Computed values

a-HfO₂ surface at a coverage of 6.7 OH/nm², band of the O-H stretch of hydrogen-bonded OH bonded to two Hf (one mode per cell) at the reacting site before the step O-H* + O-HfCl3* → (O)2HfCl2* + HCl (earlier: HfCl4 binds at O-H and loses Cl as HCl), 1.2 nm² per periodic cell
functional: rev-vdW-DF2
remark: not checked against measurements; one small patch, and a learned potential made the glass
absolute IR intensity A per cell (E-field perpendicular to the surface): 260 km/mol

hexagonal La₂O₃(0001), originally bare, after O-to-F substitution of 5.8 O per nm² at 2 F per replaced O, reaction O(surface) + 2 HF(g) → 2 F(surface) + H2O(g), 1.20 nm² slab cell
functional: HSE06//r²SCAN+rVV10
remark: not checked against measurements; a rebuilt layer, which a real surface needn't reach; the slab may be too thin
average ΔE of reaction over the coverage range from zero to the present coverage: -3.30 eV
incremental reaction energy, averaged from 3.3 per nm² up to this coverage: -3.34 eV

the gas-phase protolysis VOCl3 + N2H4 → VO(NH2NH)Cl2 + HCl
functional: ωB97M-V//ωB97X-D3(BJ)
remark: this method missed its lab check on activation energies
activation enthalpy at 298 K relative to the separated reactants on the singlet surface: -17.9 kJ mol⁻¹

otherwise clean GaAs(001)-c(4×4)α, reaction AsH3(g) + Cl* → AsH2* + HCl(g) (exchange with a surface group; the molecule's H atom bonds to the surface group's Cl atom, and the rest of the molecule stays on the surface) at a surface Ga atom, H-capped neighbouring As, middle dimer of the block, lateral cell 1.28 nm²
functional: transition-state theory on RPBE//r²SCAN+rVV10
remark: not checked against measurements; a lower path may exist; the barrier may be largely the molecule's release from another site
log10(rate/s⁻¹) per free site from the gas at 1 Torr, 400 °C: -7.2
log10(rate/s⁻¹) per free site from the gas at 1 Torr, 550 °C: -5.3
log10(rate/s⁻¹) per free site from the gas at 1 Torr, 700 °C: -3.9